V2WB6 (P6/mmm); PBEsol+DMFT; largest lasting moment of a d shell in the paramagnet: 0.208 μB; largest instantaneous moment of a d shell: 1.794 μB; mass enhancement of the quasiparticles: 1.198
rhombohedral CaLa₂RhO₆ (R3̄, No. 148); PBEsol; volume: 13.4 Å³/atom
rhombohedral LiSnS₂ (101̄0) surface (R3̄m, No. 166), 4.3 Å film; WC (remark: doubtful: a label or description may not fit the structure that was computed); calculated band gap: 0.82 eV
CdHgO2 (R-3m), (11-20) surface, 5.2 Å film; HSE06; electron affinity: 3.75 eV
cubic ScRhCuAl (110) surface (F4̄3m, No. 216), 6.5 Å film; r2SCAN; work function: 4.04 eV
LaOAt, neutral O vacancy (VO) in a sheet, 24-atom cell, from the pure elements; HSE06 (remark: doubtful: it includes the strain energy of another functional's geometry); defect formation energy: 6.63 eV
tetragonal Ru₂IrSi₃ (101) surface (P4/mmm, No. 123), 5.6 Å film; HSE06; calculated band gap: 0.00 eV
trigonal BaSc₂S₃ (112̄0) surface (P3̄m1, No. 164), 3.8 Å film; SevenNet-0 (machine-learned potential); surface energy: 0.41 J/m2
hexagonal Sr₅Al₆ (P6̄m2, No. 187), Hf substitutional on Sr (HfSr) (14-fold site), 1 in 20; r2SCAN; density of states within about 0.4 eV of the Fermi level: 0.513 states/eV per atom
rhombohedral Zr₃S₂Se₄ (R3, No. 146); r2SCAN+D3(BJ); lattice constant a: 6.488 Å; lattice constant c: 18.24 Å; density: 4.897 g/cm³; mean distance to the nearest neighbour: 2.617 Å; mean distance from Se to its 3 nearest neighbours: 2.691 Å
monoclinic HfVW₂O₁₀ (Cm, No. 8); PET-OMat-S (machine-learned potential) (remark: doubtful: the cell and its end members may not have kept one structure); energy of mixing from VWO5 and HfWO5 in the Cm structure: -5.760 meV/atom
orthorhombic CaY₂O₄ (Cmcm, No. 63); SevenNet-0 (machine-learned potential); energy of formation: -3.35 eV/atom
Co4Pt4Ni (I4/mmm), (100) surface, 7.9 Å film; LDA (remark: doubtful: it includes the strain energy of another functional's geometry); surface energy: 2.77 J/m2
La2AgP2O (C2/m); MACE-MPA-0 (machine-learned potential); lowest optical phonon at the zone centre (negative if imaginary): 40.61 cm⁻¹
VSnS4 (P21/c), (001) surface, 12.4 Å film; PBEsol; work function: 4.79 eV
trigonal Ga₃NPAs (P3m1, No. 156), neutral Ga vacancy (VGa) (site 4 of 6), 36-atom cell; optPBE-vdW (remark: doubtful); net spin moment of the cell: 1 μB
BeCd3S2Te2 (R3m), (11-20) surface, 8.4 Å film; HSE06; mean distance to the nearest neighbour: 2.406 Å; distance between the film's outermost nuclei: 7.631 Å; shortest distance between two atoms: 1.986 Å
tetragonal La₈SiBi₅ (I4̄, No. 82), neutral Bi vacancy (VBi) (site 1 of 2), 28-atom cell; HSE06; density of states within about 0.4 eV of the Fermi level: 0.823 states/eV per atom
orthorhombic Ca₂SnO₄ (Pbam, No. 55), P substitutional on Sn (PSn), 1 in 4; MACE-MPA-0 (machine-learned potential); substitution energy: 0.99 eV
monoclinic Pd₅Zn₆ (C2/m, No. 12); HSE06 (remark: doubtful: it includes the strain energy of another functional's geometry); energy of formation: -0.63 eV/atom
orthorhombic AgInS₂ (100) surface, 7.0 Å film; r2SCAN+D4; electron affinity: 4.51 eV
LaZnIn (P63mc), Ag substituting for In, 1 in 8; optB88-vdW (remark: doubtful: it includes the strain energy of another functional's geometry); substitution energy: 0.79 eV
trigonal Sr₂TeBr₂ (P3̄m1, No. 164), Se substitutional on Br (SeBr), 1 in 12; vdW-DF-cx; net spin moment of the cell: 1 μB; largest spin moment on one atom: 0.613 μB
tetragonal HfPd₂Cu (P4/mmm, No. 123), neutral Pd vacancy (VPd), 32-atom cell, from the pure elements; MACE-MPA-0 (machine-learned potential); defect formation energy: 2.35 eV